{"compound": "YPdAl5", "space_group": "P4/mmm", "system": "-1% uniaxial strain along [100]", "method": "r2SCAN+D3(BJ)-ATM", "average volume per atom [Å³ per atom]": 18}
{"compound": "HfH4", "space_group": "C2/c", "system": "at 2 GPa", "method": "rev-vdW-DF2", "DOS within ~0.2 eV of EF [states/eV per atom]": 0.058}
{"compound": "LiSr2AuO4", "space_group": "P4/mmm", "system": "-1% biaxial strain in the (001) plane", "method": "HSEsol", "calculated energy gap [eV]": 2.8}
{"compound": "rhombohedral C5Nb2WZr2", "space_group": "No. 166", "method": "r2SCAN", "heat of formation [eV per atom]": -0.7}